DFT results

r2SCAN with HSE06's shift gives amorphous Hf0.54Zr0.27Y0.1Si0.09O1.95 (remark: a learned potential made the glass) a calculated Tauc gap of 5.30 eV and a refractive index at 633 nm of 2.066.

r2SCAN with HSE06's shift gives amorphous Ge47S32Se21 (remark: a learned potential made the glass) a refractive index at 1550 nm of 2.992.

r2SCAN predicts that amorphous Al55Si26P19 oxide (remark: a learned potential made the glass) has a total dielectric constant (electronic + ionic) of 5.80.

r2SCAN gives amorphous Zn0.46Si0.19In0.18Mg0.17O1.28 (remark: a learned potential made the glass) a total dielectric constant (electronic + ionic) of 10.5.

r2SCAN with HSE06's shift predicts that amorphous Se73Si27 (remark: a learned potential made the glass; this method failed a lab check: Tauc gap, between like materials) has a calculated Tauc gap of 2.07 eV.

r2SCAN+rVV10 gives amorphous Zn0.31Mg0.3In0.29Ga0.1O1.195 (remark: a learned potential made the glass) a volumetric mass density of 5.375 g cm⁻³, a modulus of elasticity of 108 GPa, an average cation CN of 4.74, an average distance between bonded atoms of 2.042 Å and a ΔEf of -2.03 eV per atom.

r2SCAN gives amorphous In53Zn36Mg11 oxide (remark: a learned potential made the glass) a total dielectric constant (electronic + ionic) of 14.2.

r2SCAN with HSE06's shift gives amorphous Si35Ge28Sb7Te30 (remark: a learned potential made the glass) a refractive index at 1550 nm of 4.209.

r2SCAN gives amorphous In0.44Zn0.31Sn0.13Ga0.12O1.41 (remark: a learned potential made the glass) a total dielectric constant (electronic + ionic) of 14.5.

r2SCAN with HSE06's shift predicts that amorphous Hf0.6Ba0.4OxNy (N/(N+O) = 0.5) (remark: a learned potential made the glass) has a calculated Tauc gap of 3.23 eV and a refractive index at 633 nm of 2.247.

r2SCAN+rVV10 predicts that amorphous Al34Hf34Ta32 oxide (remark: a learned potential made the glass) has a volumetric mass density of 7.083 g cm⁻³, a modulus of elasticity of 124 GPa, an average cation CN of 5.51, an average distance between bonded atoms of 1.979 Å and a ΔEf of -3.30 eV per atom.

r2SCAN+rVV10 gives amorphous B5N18O10Si67 (mass density 2.483 g cm⁻³) (remark: a learned potential made the glass) a modulus of elasticity of 129 GPa, an average distance between bonded atoms of 2.067 Å, a ΔEf of -0.530 eV per atom and a scalar pressure of 0.67 GPa.

r2SCAN gives amorphous Al0.8Si0.15B0.05OxNy (N/(N+O) = 0.08) (remark: a learned potential made the glass) a total dielectric constant (electronic + ionic) of 9.07.

r2SCAN with HSE06's shift predicts that amorphous As30Ge24Te26S20 (remark: a learned potential made the glass; this method failed a lab check: Tauc gap, between like materials) has a calculated Tauc gap of 0.797 eV.

r2SCAN gives amorphous Al0.72Sr0.17Si0.11OxNy (N/(N+O) = 0.05) (remark: a learned potential made the glass) a total dielectric constant (electronic + ionic) of 8.38.

r2SCAN+rVV10 predicts that amorphous Hf0.83Sr0.09Si0.08OxNy (N/(N+O) = 0.47) (remark: a learned potential made the glass) has a volumetric mass density of 8.903 g cm⁻³, a modulus of elasticity of 142 GPa, an average cation CN of 5.74, an average distance between bonded atoms of 2.162 Å and a ΔEf of -2.66 eV per atom.